Calculated properties

With ωB97M-V//r²SCAN+rVV10, we obtain for the reaction O-H* + Ru(tmm)(CO)3 → O-Ru(CO)3(tmm·H)* (Ru(tmm)(CO)3 = tricarbonyl(trimethylenemethane)ruthenium) on hydroxylated monoclinic HfO2(-111) slab with a terminal OH density of 2.3 nm⁻² and a bridging OH density of 2.3 nm⁻² (cell footprint 1.31 nm²) (remark: not checked against measurements; includes a surface proton's move; the reference surface relaxed to a lower form; the surface rearranged as it relaxed) a reaction energy to the adsorbed products, relative to the separated reactants of -0.56 eV.